At the AM05 level, tetragonal Ca4AsPO in I4mm shows a conduction-band effective mass of 0.27 m0.

At the r2SCAN level, cubic Mg-Zr-Ir-Ga compound MgZrIrGa in F-43m shows a conduction-band effective mass of 1.46 m0.

At the PBEsol level, ZrNb3O6 in R-3 shows a conduction-band effective mass of 2.16 m0.

According to LDA, Mg2SrS3 in P-3m1 has a conduction-band effective mass of 0.42 m0.

According to PBEsol, Sr2GeSiN4 in I-4 has a conduction-band effective mass of 0.32 m0.

According to r2SCAN, Mg2AlNbO6 in Fm-3m has a conduction-band effective mass of 0.35 m0.

According to LDA, rhombohedral zinc gallium scandium oxide Zn2Ga3ScO8 in R-3m has a conduction-band effective mass of 0.26 m0.

At the PBEsol level, Cs4Au4Se2TeS in Imm2 shows a conduction-band effective mass of 0.39 m0.

At the PBEsol level, monoclinic barium cadmium tin oxide BaCd3Sn2O8 in Pm shows a conduction-band effective mass of 0.21 m0.

According to N12, tetragonal K2O (potassium oxide) in P42/mnm has a conduction-band effective mass of 0.40 m0.

According to LMBJ, triclinic Al4GaP4N in P1 (remark: doubtful) has a conduction-band effective mass of 0.36 m0.

According to PBEsol, NaAuGeSe2 in P2/c has a conduction-band effective mass of 0.33 m0.